| Formula | Case | Method | Remark | Result |
|---|---|---|---|---|
| amorphous SiO2 film surface with an areal OH density of 4.1/nm² | Mo(CO)6 adsorbed on a full inhibitor layer of (dimethylamino)dimethyl(octyl)silane (bound by SiMe2(nOct)(NMe2) + H* → SiC10H23* + C2H7N; 2.8 per nm²), less one molecule per cell,, A = 1.45 nm² per cell | transition-state theory on HSE06-D3(BJ)//r2SCAN+rVV10 | not checked against measurements; a better pose may have been missed; one patch of a glass that a learned potential made; the reference layer relaxed to a lower form; the slab has a lower form; with estimated vibrations | k_B T² d ln k_des/dT for molecular desorption at 250 °C 0.44 eV; log10(k_des/s⁻¹) for molecular desorption at 150 °C 11.2; log10(k_des/s⁻¹) for molecular desorption at 250 °C 12.2; log10(k_des/s⁻¹) for molecular desorption at 350 °C 12.9 |
| amorphous HfO2 with 6.7 OH per nm² | H2O adsorbed on a full inhibitor layer of butyl(dimethylamino)dimethylsilane (bound by SiMe2(nBu)(NMe2) + H* → SiC6H15* + C2H7N; 2.5 per nm²), 1.19 nm² cell | ωB97M-V//r2SCAN+rVV10 | r2SCAN+rVV10 missed its lab check on layers' densities and losses; one patch of a glass that a learned potential made | adsorption energy for molecular (undissociated) adsorption, negative if favorable -1.05 eV |
| amorphous MoO3 with 4.1 OH per nm² (a model of molybdenum's native oxide) | MoCl5 adsorbed on a full inhibitor layer of butylphosphonic acid (bound by BuPO3H2 + OH* → PC4H10O3* + H2O; 3.4 per nm²), 1.46 nm² cell | transition-state theory on HSE06-D3(BJ)//r2SCAN+rVV10 | not checked against measurements; one patch of a glass that a learned potential made; with estimated vibrations | k_B T² d ln k_des/dT for molecular desorption at 400 °C 0.87 eV; log10(k_des/s⁻¹) for molecular desorption at 250 °C 9.0; log10(k_des/s⁻¹) for molecular desorption at 400 °C 10.9; log10(k_des/s⁻¹) for molecular desorption at 550 °C 12.0 |
| amorphous Al2O3 with 7.2 OH per nm² | reaction MoCl5 → MoCl4* + Cl* at a full inhibitor layer of pinacolborane (bound by HBpin + H* → BC6H12O2* + H2; 2.7 per nm²), less one molecule per cell,, 1.11 nm² cell | optB88-vdW//r2SCAN+rVV10 | not checked against measurements; from a constrained structure, not a true saddle; one patch of a glass that a learned potential made; the slab has a lower form | transition-state energy relative to the separated reactants -0.70 eV; surface reaction barrier starting from the adsorbed state 0.70 eV; E_TS(inhibited) − E_TS(uninhibited), each at its best site 0.88 eV |
| clean (110) surface of molybdenum | reaction [C4H12O3Si]* + Mo(CO)6 → [C4H12O3Si]Mo(CO)5* + CO at a full inhibitor layer of butyltrihydroxysilane (bound by Si(nBu)(OH)3 → SiC4H11O3* + ½ H2; 5.2 per nm²), less one molecule per cell,, A = 1.54 nm² per cell | optB88-vdW//r2SCAN+rVV10 | not checked against measurements; from a constrained structure, not a true saddle; the reference layer relaxed to a lower form | transition-state energy relative to the separated reactants 4.30 eV; surface reaction barrier starting from the adsorbed state 4.95 eV |
| β-Si3N4(0001) with 6.0 OH and 6.0 NH per nm², carrying the product of Ru(chd)(CO)3 → Ru(chd)(CO)2* + CO | reaction Ru(chd)(CO)2* + H2 → Ru(chd)(CO)2(H2) (which leaves the surface), A = 1.50 nm² per cell | optB88-vdW//r2SCAN+rVV10 | not checked against measurements; the reference surface relaxed to a lower form; the slab has a lower form | surface reaction barrier starting from the adsorbed state 0.43 eV; transition-state energy relative to the separated reactants 0.33 eV; reaction energy with the products still adsorbed, referenced to the separated reactants -0.14 eV; overall reaction energy, separated reactants to separated products 0.51 eV; gaseous product desorption energy 0.65 eV |
| NH/TiN(111) (1 ML, adsorbed at the next-layer N sites) | reaction N-H* + MoF6 → N-MoF5* + HF, A = 0.93 nm² per cell | r2SCAN+rVV10 | not checked against measurements | reaction energy with the products still adsorbed, referenced to the separated reactants -2.00 eV; overall reaction energy, separated reactants to separated products -1.34 eV; gaseous product desorption energy 0.66 eV |
| clean (110) surface of tungsten | reaction ZrCl4 → ZrCl3* + Cl* at a full inhibitor layer of aniline (bound by aniline → C6H6N* + ½ H2; 2.7 per nm²), surface cell area 1.48 nm², p = 10 Pa | transition-state theory on rev-vdW-DF2//r2SCAN+rVV10 | not checked against measurements; the product can fall back, so it assumes a further step that takes 1 s; with estimated vibrations | log10 of net reaction events per site per second at 150 °C, disregarding competing reactions -2.2; log10 of net reaction events per site per second at 250 °C, disregarding competing reactions -4.4; log10 of net reaction events per site per second at 350 °C, disregarding competing reactions -5.9 |